Within rev-vdW-DF2, W(C2H4) on W(110) is found to have a W–H bond distance in the adsorbate of 2.10 Å.